ε-Ti2N [P42/mnm], -3% uniaxial strain along [100] by DFT-PBE => density of electronic states g(E) within roughly 0.2 eV on either side of the Fermi level 0.491 states/eV per atom, E_strain 6.575 meV per atom, stress along the uniaxial loading direction (positive for tension) -5.775 GPa
ordered In0.75Ga0.25 [No. 65] by DFT-PBE => density of electronic states g(E) within roughly 0.2 eV on either side of the Fermi level 0.436 states/eV per atom
ordered W0.5Mo0.5PBr [No. 187], at a pressure of 1.5 GPa by r²SCAN+rVV10 => density of electronic states g(E) within roughly 0.2 eV on either side of the Fermi level 0.964 states/eV per atom
Au2PCl [R3m] by DFT-PBE => density of electronic states g(E) within roughly 0.2 eV on either side of the Fermi level 0.323 states/eV per atom, mean carrier speed at the Fermi energy 5.294 10⁵ m/s
LaInSb [No. 109] by DFT (LDA) => density of electronic states g(E) within roughly 0.2 eV on either side of the Fermi level 0.453 states/eV per atom
TaRu2Ag [No. 225] by DFT-PBE => density of electronic states g(E) within roughly 0.2 eV on either side of the Fermi level 1.379 states/eV per atom, mean carrier speed at the Fermi energy 2.847 10⁵ m/s, Voigt–Reuss–Hill shear modulus 63.92 GPa, aggregate Young's modulus Y (VRH) 175.6 GPa, elastic stiffness c11 261.0 GPa, elastic stiffness c12 217.7 GPa
face-centered cubic Cu by DFT-PBE => density of electronic states g(E) within roughly 0.2 eV on either side of the Fermi level 0.306 states/eV per atom, mean carrier speed at the Fermi energy 10.79 10⁵ m/s, Voigt–Reuss–Hill shear modulus 52.77 GPa, aggregate Young's modulus Y (VRH) 141.2 GPa, elastic stiffness c11 181.9 GPa, elastic stiffness c12 127.3 GPa; vs experiment: shear modulus = 48 GPa (fcc), Young's modulus = 117 GPa (fcc), C11 = 168 GPa (fcc, single crystal), C12 = 124.9 GPa (fcc)
AlBP2 [No. 12], at a pressure of 8 GPa by LAK => density of electronic states g(E) within roughly 0.2 eV on either side of the Fermi level 0.204 states/eV per atom
In2BNAs2 [No. 156] by DFT-r2SCAN => density of electronic states g(E) within roughly 0.2 eV on either side of the Fermi level 0.114 states/eV per atom
SrTiNi2Zn [No. 38], +2% biaxial (001) strain at constant perpendicular cell length by DFT-PBEsol => density of electronic states g(E) within roughly 0.2 eV on either side of the Fermi level 0.896 states/eV per atom, E_strain 4.202 meV per atom, average in-plane stress (tensile positive) 2.052 GPa
GaSb [P4/mmm] by optB88-vdW => density of electronic states g(E) within roughly 0.2 eV on either side of the Fermi level 0.558 states/eV per atom
Ta2Nb3N5 [R-3m], at 5 GPa by DFT-PBE => density of electronic states g(E) within roughly 0.2 eV on either side of the Fermi level 0.452 states/eV per atom
AgCu2AuSn2 [No. 107] by DFT-PBE => density of electronic states g(E) within roughly 0.2 eV on either side of the Fermi level 0.332 states/eV per atom
D022 TiAl3 by LAK => density of electronic states g(E) within roughly 0.2 eV on either side of the Fermi level 0.399 states/eV per atom, mean carrier speed at the Fermi energy 5.114 10⁵ m/s
CsTlI3 [Pm-3m] by DFT-PBEsol => density of electronic states g(E) within roughly 0.2 eV on either side of the Fermi level 0.264 states/eV per atom
Li2AuAgSn2 [P-6m2] by DFT (LDA) => density of electronic states g(E) within roughly 0.2 eV on either side of the Fermi level 0.266 states/eV per atom
hcp Li [No. 194] by DFT (LDA) => density of electronic states g(E) within roughly 0.2 eV on either side of the Fermi level 0.488 states/eV per atom, mean carrier speed at the Fermi energy 7.485 10⁵ m/s
Fe3GaC [Pm-3m] by DFT-PBE => density of electronic states g(E) within roughly 0.2 eV on either side of the Fermi level 0.826 states/eV per atom, degree of spin polarisation around EF -53.53 %, Voigt–Reuss–Hill shear modulus 95.48 GPa, aggregate Young's modulus Y (VRH) 250.2 GPa, elastic stiffness c11 429.4 GPa, elastic stiffness c12 114.7 GPa
NiAl2 [No. 11], shear strain of +2.25% between the [100] and [010] directions by DFT-PBE => density of electronic states g(E) within roughly 0.2 eV on either side of the Fermi level 0.455 states/eV per atom, E_strain 0.382 meV per atom, tangential stress 0.457 GPa
Ge2SiC [No. 115], biaxially strained by -1% in the (100) plane by DFT-r2SCAN => density of electronic states g(E) within roughly 0.2 eV on either side of the Fermi level 0.043 states/eV per atom, E_strain 2.898 meV per atom, average in-plane stress (tensile positive) -2.749 GPa
AuInS2, free-standing 2D crystal, cell parameters taken from AuInSe2 by PW91 (remark: doubtful) => density of electronic states g(E) within roughly 0.2 eV on either side of the Fermi level 0.140 states/eV per atom
LaC2 [No. 139], cell parameters taken from YC2 by DFT-PBEsol => density of electronic states g(E) within roughly 0.2 eV on either side of the Fermi level 0.260 states/eV per atom, mean carrier speed at the Fermi energy 8.718 10⁵ m/s
LaMg2Ge2 [No. 164] by RPBE => density of electronic states g(E) within roughly 0.2 eV on either side of the Fermi level 0.541 states/eV per atom
Ti2Pd3AlI2 [No. 119] by PBE+D3(BJ) => density of electronic states g(E) within roughly 0.2 eV on either side of the Fermi level 0.874 states/eV per atom